We ran r2SCAN shifted to the HSE06 gap on Cu$_{3}$Sb(PO$_{4}$)$_{4}$ [Pm, No. 6] and found that its calculated blueshift of the absorption onset from the bandgap is 0.02 eV, its absorption threshold for vertical transitions at α = 10 μm⁻¹ is 1.39 eV, its α$_{direct}$ at λ = 589 nm is 16 per μm and its theoretical maximum power conversion efficiency of a 0.5 μm thick solar cell from direct absorption is 33.0 %.